Computed values

DFT-HSE06 gives Cu$_3$In$_3$Se$_4$Br$_4$ (space group P-4) a calculated bandgap of 1.45 eV.

DFT-HSE06 gives Li$_7$N$_2$H (space group R-3m) a calculated bandgap of 1.65 eV.

DFT-HSE06 gives TiSnO4 (space group I41md) a calculated bandgap of 3.44 eV.

r²SCAN+rVV10 predicts that NaIn$_3$Bi (space group Cm) has a calculated bandgap of 0.00 eV.